Calculated properties

Crystal; Symmetry; Method; Result
Zn2InPN4; Pmn2_1, No. 31; r²SCAN; "upper bound on the polarization switching barrier 383 meV per atom; upper bound on the ideal switching field 62.3 MV/cm; energy difference ΔE (non-polar reference minus polar structure) 383 meV per atom"
Na3FeO3; Cc, No. 9; r²SCAN+U; "upper bound on the polarization switching barrier 22.7 meV per atom; upper bound on the polar well depth 15.0 meV per atom; upper bound on the ideal switching field 78.5 MV/cm; energy difference ΔE (non-polar reference minus polar structure) 20.4 meV per atom"
KSr(BH4)3; Pna2_1, No. 33; r²SCAN; "upper bound on the polarization switching barrier 209 meV per atom; upper bound on the polar well depth 134 meV per atom; energy difference ΔE (non-polar reference minus polar structure) 134 meV per atom"